First-principles data

baddeleyite (ZrO2), Os_{Zr}, charge -3, spin 1/2, about C1 symmetry, nucleus: Zr with 7 O at 2.06 to 2.22 Å, 3.55 Å from the atom with the most spin by DD-PBE0 on HSE06 geometries (remark: hardly checked against measurements for such a metal; this charge is never the stable one; the isotropic part is numerically unsure by about 3 MHz; the isotropic part lacks core polarization) => isotropic component of the ⁹¹Zr hyperfine tensor -5.50 MHz